{"formula": "extra oxygen atom in an interstitial position near the boundary between Al2O3 (amorphous) and MoS2 (monolayer)", "case": "2.1 Å from interface 1 inside amorphous Al2O3, coordinated by 1 Al + 1 O in the +2 charge state and by 2 Al + 1 H in the -2 state", "xc": "HSE06+D3(BJ)", "remark": "one site in one model; one charge is only metastable; the glass itself may hold the carrier; its depth differs with its charge; this method missed its lab check", "(+1/0) charge transition level above the VBM of monolayer MoS2 [eV]": -0.17, "depth of the (+1/0) trap level below the conduction band edge of monolayer MoS2 [eV]": 2.29, "+1/0 trap level above the valence band edge of amorphous Al2O3 [eV]": 0.46, "E_CBM(a-Al2O3) − ε(+1/0) [eV]": 4.98}